Calculated properties

Crystal & Space group & Case & Method & Result \\
\hline
HfTaC2(110) surface & P4/mmm & slab thickness = 6.8 Å & DFT-PBEsol & mean nearest-neighbour distance 2.202 Å; distance between the top and bottom atomic planes of the slab 4.584 Å; shortest interatomic distance 2.088 Å \\
α-Ti(0001) surface & - & slab thickness = 9.2 Å & DFT-PBEsol & mean nearest-neighbour distance 2.712 Å; distance between the top and bottom atomic planes of the slab 6.678 Å; shortest interatomic distance 2.712 Å \\
Ge2SiC(11-20) surface & R3m & slab thickness = 7.1 Å & DFT (LDA) & mean nearest-neighbour distance 1.994 Å; distance between the top and bottom atomic planes of the slab 6.646 Å; shortest interatomic distance 1.795 Å \\
MgCuAs & P4/nmm & (001) surface, 6.2 Å film & DFT-PBEsol & mean nearest-neighbour distance 2.644 Å; distance between the top and bottom atomic planes of the slab 3.741 Å; shortest interatomic distance 2.605 Å \\
InGaAl2Sb4(11-20) surface & R3m & slab thickness = 6.6 Å & DFT-PBEsol & mean nearest-neighbour distance 2.680 Å; distance between the top and bottom atomic planes of the slab 5.229 Å; shortest interatomic distance 2.634 Å \\
YScN2 & - & (110) film, about 10 Å thick ({100} on the underlying cubic axes), with Al for the outermost Y & DFT-PBE & mean nearest-neighbour distance 2.132 Å; distance between the outermost atomic planes 6.917 Å; separation between a replacement atom and the closest atom in the rest of the thin film 1.944 Å \\
Na2CdSnTe4 & I-42m & (100) surface, 8.2 Å film & DFT-PBEsol & mean nearest-neighbour distance 2.902 Å; distance between the top and bottom atomic planes of the slab 7.290 Å; shortest interatomic distance 2.754 Å \\
NiSiAs(110) surface & F-43m & slab thickness = 9.9 Å & DFT (LDA) & mean nearest-neighbour distance 2.332 Å; distance between the top and bottom atomic planes of the slab 7.877 Å; shortest interatomic distance 2.225 Å \\
WZrSi2 & Pmc21 & (010) surface, 10.0 Å film & DFT-PBE & mean nearest-neighbour distance 2.523 Å; distance between the top and bottom atomic planes of the slab 8.915 Å; shortest interatomic distance 2.400 Å \\
WGeSi(110) surface & I4mm & slab thickness = 11.6 Å & DFT-PBE & mean nearest-neighbour distance 2.568 Å; distance between the top and bottom atomic planes of the slab 9.712 Å; shortest interatomic distance 2.495 Å \\
ScVSiGe(010) surface & Pmc2_1 & slab thickness = 10.1 Å & DFT-PBEsol & mean nearest-neighbour distance 2.510 Å; distance between the top and bottom atomic planes of the slab 9.410 Å; shortest interatomic distance 2.393 Å \\
Sb2S3 & R-3m & free-standing 2D crystal, 3L & PBE+D3(BJ) & mean nearest-neighbour distance 2.702 Å; distance between the outermost atomic planes 24.74 Å; average interlayer spacing 9.122 Å \\